Calculated properties

| crystal | theory | remark | result |
|---|---|---|---|
| Cmcm TaB(010) on Fm-3m CaO(100), fit 2 | r²SCAN+rVV10 with HSE06 band edges | this method failed a lab check: a barrier's change between two metals on one substrate | electron injection barrier 2.51 eV; hole injection barrier 2.81 eV |
| I-42d CuAlS2(110) on I-42d CuGaS2(110) | r²SCAN+rVV10 | - | work per unit area to separate the interface into two free surfaces 1.49 J/m^2; shortest nearest-neighbor distance across the interface 2.26 Å; interfacial dipole 0.0873 eV |
| Pm-3m TmMg(110) on R-3m Bi2GeTe4(0001) | r²SCAN+rVV10 | this method failed a lab check: work of separation | work per unit area to separate the interface into two free surfaces 1.79 J/m^2 |
| rhombohedral BaTiO3(11-20) with a cubic PbTe(110) overlayer | r²SCAN+rVV10 with HSE06 band edges | - | valence band offset ΔEv (positive if lower in BaTiO3) 2.75 eV; conduction band offset ΔEc (positive if lower in BaTiO3) -0.529 eV |
| Fm-3m CaSe(100) on Pm-3m BaSnO3(100) | r²SCAN+rVV10 with HSE06 band edges | - | valence band offset ΔEv (positive if lower in BaSnO3) 2.48 eV; conduction band offset ΔEc (positive if lower in BaSnO3) 2.74 eV |
| orthorhombic Rb2S5(001) on hexagonal CdS(10-10) | r²SCAN+rVV10 | - | work per unit area to separate the interface into two free surfaces 0.354 J/m^2; shortest nearest-neighbor distance across the interface 2.63 Å; interfacial dipole -1.25 eV |
| cubic HgF2(100) with a cubic BaO(100) overlayer | r²SCAN+rVV10 with HSE06 band edges | - | valence band offset ΔEv (positive if lower in HgF2) 1.74 eV; conduction band offset ΔEc (positive if lower in HgF2) 2.49 eV |
| tetragonal CuBSe2(101) with a cubic CeO2(110) overlayer | r²SCAN+rVV10 with HSE06 band edges | - | valence band offset ΔEv (positive if lower in CuBSe2) -2.46 eV; conduction band offset ΔEc (positive if lower in CuBSe2) -1.33 eV |
| Fd-3m ZnAl2O4(100) on Fd-3m ZnGa2O4(100), fit 2 | r²SCAN+rVV10 with HSE06 band edges | - | valence band offset ΔEv (positive if lower in ZnGa2O4) 0.216 eV; conduction band offset ΔEc (positive if lower in ZnGa2O4) 1.84 eV |
| orthorhombic La3TaO7(100) on tetragonal BaSrTi2O6(110) [perovskite (100)] | r²SCAN+rVV10 | - | work per unit area to separate the interface into two free surfaces 1.98 J/m^2; shortest nearest-neighbor distance across the interface 1.89 Å; interfacial dipole -2.92 eV |
| orthorhombic DyCl3(010) on cubic Si(110) | r²SCAN+rVV10 | - | work per unit area to separate the interface into two free surfaces 0.203 J/m^2; shortest nearest-neighbor distance across the interface 3.43 Å; interfacial dipole -0.314 eV |
| Ge/Si0.125Ge0.84375Sn0.03125 grown on Si0.25Ge0.75(001) | HSE06+SOC | - | conduction band offset ΔEc (positive if lower in Ge) 0.0140 eV; valence band offset ΔEv (positive if lower in Si0.125Ge0.84375Sn0.03125) 0.0502 eV; calculated band gap Eg of Ge 0.704 eV; calculated band gap Eg of Si0.125Ge0.84375Sn0.03125 0.768 eV |
| hexagonal Ti(10-10) on orthorhombic CaB2O4(001), coincidence cell 3 | r²SCAN+rVV10 | this method failed a lab check: work of separation | work per unit area to separate the interface into two free surfaces 1.28 J/m^2 |
| cubic Al(111)/hexagonal MnTe(0001) interface, coincidence cell 2 | r²SCAN+rVV10 with HSE06 band edges | this method failed a lab check: a barrier's change between two metals on one substrate | electron injection barrier 0.567 eV; hole injection barrier 0.498 eV |
| AlSb/AlSb0.75As0.25 grown on InP0.75Sb0.25(001) | HSE06+SOC | - | conduction band offset ΔEc (positive if lower in AlSb) -0.0784 eV; valence band offset ΔEv (positive if lower in AlSb0.75As0.25) 0.190 eV; calculated band gap Eg of AlSb 1.35 eV; calculated band gap Eg of AlSb0.75As0.25 1.47 eV |
| cubic Si(100) with a tetragonal CaMoO4(001) overlayer | r²SCAN+rVV10 with HSE06 band edges | - | valence band offset ΔEv (positive if lower in Si) -3.56 eV; conduction band offset ΔEc (positive if lower in Si) 0.148 eV |